According to r2SCAN meta-GGA, TaZr3C2N2 in #166 (remark: without LO-TO splitting) has a top optical phonon of 652 cm-1.

According to HSE06 hybrid DFT, mercury bismuth arsenide (HgBiAs) in #160 has a calculated band gap of 0.00 eV.

According to WC, ordered Hg0.75Zn0.25Se in #121 (remark: doubtful: it includes the strain energy of another functional's geometry) has an energy of formation of -0.33 eV/atom.

According to optB88-vdW, TaMoIr2 in I-4m2 has a density of states within about 0.2 eV of the Fermi level of 0.895 states/eV per atom and a mean Fermi velocity of 4.129 10⁵ m/s.

At the r2SCAN meta-GGA level, Si4As7N in R3 (remark: without LO-TO splitting) shows a top optical phonon of 464 cm-1.

At the SevenNet-l3i5 (machine-learned potential) level, TiAgNaRb2Se4 in #21 (2 GPa) shows a volume of 29.5 Å³/atom.

At the HISS+SOC level, niobium tungsten hafnium carbide (NbWHfC3) in #156 shows a calculated band gap of 0.00 eV.

According to MS-PBEl, rubidium copper sulfide (RbCuS) in #63 has a mean electron mass of 0.51 m_e.

At the HSE06+D3(BJ) level, Hf2ZrS2Se4 in C2/m (-1% biaxial strain in the (001) plane) (remark: without LO-TO splitting) shows a top optical phonon of 324 cm-1.

At the PET-OMAD-S (machine-learned potential) level, ZrTaAg in P4/nmm shows an energy of formation of -0.08 eV/atom.

At the HSE06 hybrid DFT level, hafnium tin platinum sulfide (Hf2SnPtS8) in #12 shows a mean electron mass of 0.42 m_e.

At the r2SCAN+D3(BJ) level, NbSn3S8 in P-3m1 (at 2 GPa) shows a lowest optical phonon at the zone centre (negative if imaginary) of -65.11 cm⁻¹.

At the PET-OMAD-S (machine-learned potential) level, CdAg2SiSe4 in #121 shows a volume of 25.0 Å³/atom.

According to PET-OMAD-S (machine-learned potential), RbKCd2As2 in P4mm (remark: without LO-TO splitting) has a top optical phonon of 166 cm-1.

According to DFT (PBEsol), Ti5Pd3 intermetallic in #123 has an elastic constant C33 of 210.2 GPa, an elastic constant C44 of 88.52 GPa, a Poisson's ratio (Hill average) of 0.331, a longitudinal speed of sound in a polycrystal of 5.646 km/s, a transverse speed of sound in a polycrystal of 2.838 km/s and an elastic Debye temperature of 380.5 K.

At the DFT-LDA level, FeS (ferrous sulfide) in #194 shows a density of states within about 0.2 eV of the Fermi level of 1.037 states/eV per atom.